DFT results

Task: estimate the mBEEF result for RbLi2Sb (R-3m).
Answer: mean electron effective mass 0.28 electron masses

Task: estimate the r²SCAN result for SrMgZn2F8 (Cmmm).
Answer: mean electron effective mass 0.53 electron masses

Q: What does vdW-DF give for Cs2SnHgBr6 (R-3)?
A: The mean electron effective mass is 0.24 electron masses.

Task: estimate the LDA result for Hg3Al3Sb3SO2 (Cm) (remark: doubtful: the gap is so narrow that the bands may be inverted).
Answer: mean electron effective mass 0.19 electron masses

Q: What does HSE06 give for Li2AcAlSe3S (Cm)?
A: The mean electron effective mass is 0.67 electron masses.

Q: What does rSCAN give for half-Heusler HfPtPb?
A: The mean electron effective mass is 0.71 electron masses.

Q: What does rVV10 give for Hf2PtS6 (P-3m1)?
A: The mean electron effective mass is 0.59 electron masses.

Task: estimate the LDA result for Ag4TiGeS6 (P1) (remark: doubtful).
Answer: mean electron effective mass 1.25 electron masses